{"compound": "Ti2CrCN2", "space_group": "Immm, orthorhombic", "method": "r²SCAN+rVV10", "total magnetic moment per atom [μB/atom]": 0.40}
{"compound": "ZnGeN2 (zinc germanium nitride)", "space_group": "I-42d, tetragonal", "system": "(110)-oriented surface, t_film = 4.8 Å", "method": "HSEsol", "computed band gap [eV]": 2.54, "measured": "bulk ZnGeN2 (Pna21): band gap = 3.4 eV (direct)"}